First-principles data

Crystal	Space group	Case	Functional	Remark	Result
reaction CCHC(C)CHO* + O* → CCHC(C)CO* + OH* on the Ru(10-11) surface	-	-	rev-vdW-DF2	-	C-H distance in the transition state (breaking bond) 1.49 Å; H-O distance in the transition state (forming bond) 1.15 Å; magnitude of the transition state's imaginary frequency (rigid slab) 1161 cm-1; net Bader charge on the adsorbate in the transition state -2.11 e; zero-point correction to the forward barrier -0.16 eV
initially clean Al(100) after adsorption of 0.8 O atoms per nm²	-	removal of one surface atom as AlO(g), 1.27 nm² supercell	r²SCAN+rVV10	not checked against measurements; a rebuilt layer, which a real surface needn't reach; an upper bound	removal energy (at the easiest site found, with any ligands taken from the surface) 5.93 eV
reaction [Y(HO2)2(H2O)5]⁺ ⇌ [Y(HO2)2(OH)(H2O)3] + H2O + H⁺ in aqueous solution	-	ligand, in any protonation state: peroxide	PBE0-D3(BJ)/SMD//B3LYP-D4 with no outer waters and a literature proton hydration energy	the same calculation in ωB97M-V/SMD missed its lab check; the method's mean absolute error on like measurements is 4.1 log units	pKa at 25 °C 10.6
monoclinic HfO2	-	Ru interstitial (Ru_i), total spin moment of 2 μB in the +2 charge state and 1 μB in the +1 charge state	DFT (r2SCAN)	the spin is unsure; such values missed their lab check	relaxation energy (charge +2, from the geometry of charge +1) 0.82 eV; Huang Rhys factor (charge +2, from the geometry of charge +1) 17; effective phonon energy (charge +2, along the +2/+1 configuration coordinate) 39 meV; relaxation energy (charge +1, from the geometry of charge +2) 0.81 eV; Huang Rhys factor (charge +1, from the geometry of charge +2) 17; effective phonon energy (charge +1, along the +2/+1 configuration coordinate) 38 meV
non-crystalline AlOF	-	reaction Al* + 3 F* + 3 SiCl4(g) → Al vacancy + AlCl3(g) + 3 SiFCl3(g) at a top Al atom (originally bonded to 4 F and 2 O), for a reconstructed variant of the surface, lateral cell area 1.39 nm²	r²SCAN+rVV10	this method missed its lab check on which materials etch; one site of one small amorphous model	overall reaction energy per atom removed 4.63 eV
POF3 on Rh(111)	-	-	optB88-vdW//rev-vdW-DF2	the same calculation in rev-vdW-DF2 missed its lab check; some starts fell apart, so it may be short-lived	adsorption energy (negative if bound) -0.52 eV; formation energy (against H2O(g), PH3(g), HF(g) and H2(g)) -2.43 eV
gaseous WMe3⁻	-	triplet, anion of: trimethyltungsten	B2GP-PLYP-D3(BJ)//ωB97X-D3(BJ)	-	electronic energy of the quintet relative to the triplet 0.24 eV
reaction Al(iPr-amd)I2* → Al(iPr-amd)I* + I* on Al/Co-terminated CoAl(110)	-	iPr-amd: N,N'-diisopropylacetamidinate	r²SCAN+rVV10//rev-vdW-DF2	the same calculation in rev-vdW-DF2 missed its lab check; the program warned about an electronic state; the slab's lower magnetic state isn't used	energy of the transition state relative to the gas-phase reactant -3.65 eV
amorphous InGaZnO4 (a-InGaZnO4)	-	O atom (bonded to 2 In, 1 Ga and 1 Zn; 3.05 Å from the defect) at an O vacancy (charge +2; the missing O was bonded to 2 In and 1 Zn; nearest metals In at 2.2 Å, Ga at 2.4 Å, Zn at 2.7 Å, Ga at 3.0 Å and In at 3.0 Å)	HSE06 on r²SCAN geometries	such values missed their lab check; a learned potential made the glass	quadrupole coupling C_Q of ¹⁷O 1.47 MHz
non-crystalline HfSiO4	-	reaction Hf-O + H2 → Hf-H + H-O of one molecule with one Hf-O bond, one scissile bond of 2.1 Å selected for a low-lying transition state, with 5 O around the target Hf and 3 Hf around the leaving O, whose other bonds are at 97° and 108° to it	PBE0-D3(BJ) on r²SCAN+rVV10 geometries	barely checked against measurements; a learned potential made the glass; probably about 0.2 eV too low, to judge by coupled cluster on molecules; the search is unsure in glasses with a metal; the attacked bond doesn't fully break	transition-state energy (relative to the free gas and the empty glass) 0.91 eV; activation barrier (from the molecule's lowest state beside the bond) 0.98 eV
gas-phase dissociative ionization e⁻ + TaEtCl4 → TaEtCl3⁺ (rearranged) + Cl + 2 e⁻	-	-	B2GP-PLYP-D3(BJ)//ωB97X-D3(BJ)	not checked against measurements	thermochemical threshold energy at 0 K 10.53 eV
reaction Mo(N(CH3)2)2(NH2)* + H* → Mo(N(CH3)2)(NH2)* + HN(CH3)2* on Mo/N-terminated β-Mo2N(001)	-	-	harmonic transition-state theory on RPBE//rev-vdW-DF2	the saddle is only one stage's, and another may be higher; DFT didn't follow the whole path	log10 of the forward rate constant in s⁻¹ (200 °C, per site at unit coverages) -3.7; log10 of the forward rate constant in s⁻¹ (300 °C, per site at unit coverages) -0.7; log10 of the forward rate constant in s⁻¹ (400 °C, per site at unit coverages) 1.3; log10 of the backward rate constant in s⁻¹ (300 °C, per site at unit coverages) 2.3
alpha-Al2O3	R-3c	C on Al's site next to a vacancy of O, charge 0, spin 1/2, about C1 symmetry, nucleus: Al with 5 O at 1.85 to 2.00 Å and 1 C at 2.23 Å, 2.23 Å from the atom with the most spin	DD-PBE0 on HSE06 geometries	this charge is never the stable one	net spin on the atom (in its Voronoi cell) 0.041 electrons
non-polar orthorhombic (Pbcn) Hf0.5Zr0.5O2 with Lu on 12.5% of the cation sites and Ta on 12.5% of the cation sites	-	stress-free, one quasi-random Hf12Zr12Lu4Ta4O64 cell	r²SCAN+rVV10	-	effective coordination number of Lu 5.8; mean bond length of Lu 2.185 Å; effective coordination number of Hf 5.8; mean bond length of Hf 2.081 Å; effective coordination number of Zr 5.7; mean bond length of Zr 2.093 Å
ZrCp(NMe2)3 adsorbed on Si(110), with one H on each top Si atom	-	0.80 intact molecules per nm²	r²SCAN+rVV10	-	deformation energy of the surface 0.01 eV; deformation energy of the adsorbate 0.04 eV; interaction energy of the deformed adsorbate and surface -0.62 eV; nonlocal dispersion term of the adsorption energy -0.49 eV
Ir(EtCp)(chd) adsorbed on Ir(211) precovered with 1.6 (EtCp) per nm²	-	1.82 nm² cell, chd: 1,3-cyclohexadiene	optB88-vdW//rev-vdW-DF2	the same calculation in rev-vdW-DF2 missed its lab check on clean surfaces; it binds differently on the clean surface	change in adsorption energy from the clean surface (positive if weaker) 1.93 eV
GeH(GeH3)2–H + NH3 reaction in water (Ge–H cleavage, germanium cluster model)	-	direct reaction in 1 M etchant without forming an adduct, 3 extra explicit solvent waters	PBE0-D3(BJ)/SMD//B3LYP-D4	this method missed its lab check; ωB97M-V's barriers for Ge and SiGe are far above those from measured etch rates	Gibbs energy barrier at 25 °C (largest rise from the reactants or any minimum reached first) 173.1 kJ/mol; log10 of the Eyring rate per bond in s⁻¹ (25 °C, 1 mol/L of etchant) -17.5
wurtzite ZnO	P63mc	P on O's site, charge -1, no free-carrier scattering, 1e20 defects/cm³	r²SCAN + T-matrix and Boltzmann transport	this method missed its lab check on dopants that give free carriers; the defect's scattering is probably a little low; the change in the bonds probably reaches beyond the atoms calculated; the longest shear waves are probably too slow	mean phonon-defect scattering rate from the force-constant change alone (0.5 THz) 0.035 ns⁻¹; mean phonon-defect scattering rate from the force-constant change alone (1 THz) 0.56 ns⁻¹
hexagonal AlN	No. 186	Ge on N's site at the inversion domain boundary of the type IDB* on (10-10), in the q = -1 charge state	DFT (r2SCAN)	not checked against measurements	segregation energy (on the site nearest the fault plane, negative if bound) 0.010 eV; segregation energy (on the lowest site near the fault, negative if bound) -0.013 eV
one Ge atom replacing one Si atom 6.1 Å under the Si-terminated (111) face of CoSi2	-	-	rev-vdW-DF2	-	height of Ge above the clean surface's top atoms -6.08 Å; displacement of Ge from the lattice site 0.02 Å; distance from Ge to the nearest Co 2.34 Å; distance from Ge to the nearest Si 2.71 Å; Bader charge of Ge 0.21 e; largest displacement of a host atom 0.05 Å
NiAl(110)-supported Cu_6 cluster (bare support)	-	best structure from the search, no reaction with the substrate	r²SCAN+rVV10	this method missed its lab check	binding energy per atom against isolated adatoms (positive if bound) 0.24 eV; energy to detach one atom as an isolated adatom 0.45 eV; energy per atom relative to the bulk metal 0.43 eV; binding energy per atom against free atoms (positive if bound) 3.70 eV; energy to split into adsorbed clusters of 4 and 2 atoms 0.72 eV; energy to split into adsorbed clusters of 3 and 3 atoms 0.80 eV
α-quartz SiO2(0001) with 9.7 Q2 silanols (OH groups) per nm²	-	etch step (*O)2SiF(OH) + HF(g) + HF(g) → (*O)SiF2(OH) + *OH + HF(g) (HF breaking the Si-O back bond, with a second HF as the proton's relay), 1.44 nm² supercell	transition-state theory on ωB97M-V//r²SCAN+rVV10 with a CCSD(T) cluster correction	r2SCAN+rVV10 missed its lab check on barriers; a higher saddle may lie on the way; the saddle may be that of another motion	log10 of the rate constant of crossing the barrier in s⁻¹ (from the adsorbed state, 25 °C) -16.7; log10 of the rate constant of crossing the barrier in s⁻¹ (from the adsorbed state, 250 °C) -4.4; log10 of the rate constant of crossing the barrier in s⁻¹ (from the adsorbed state, 600 °C) 2.2
gaseous WSCl2	-	name: dichlorosulfidotungsten	PBE0-D3(BJ)//ωB97X-D3(BJ)	the singlet is spin-contaminated, so the true gap may differ much; a ground state's spin is unsure	electronic energy of the singlet relative to the triplet 0.15 eV
wurtzite-phase Al0.67Sc0.33N(0001) layer between two niobium (110) contacts held at the same potential	-	film thickness: 8 cation planes, alloy order: zigzag minority-cation chains, electrodes: bcc Nb strained to the film, interfaces: abrupt, single domain	r²SCAN+rVV10	not checked against measurements	mean out-of-plane polar cation-anion offset in the bulk 0.50 Å